Simulation summary

| compound | method | d_min(adatom–Pd) at the saddle point of the lowest-energy hopping path [Å] | adatom height at the transition state of the easiest hop, relative to the clean surface's outermost atom [Å] | Bader charge at the transition state of the lowest-barrier hop [e] | absolute Hirshfeld spin moment of the adatom at the saddle point of the easiest hop [μB] |
|---|---|---|---|---|---|
| a single Sb adatom on Pd(100) | GGA-PBEsol | 2.45 | 1.90 | 0.54 | 0.00 |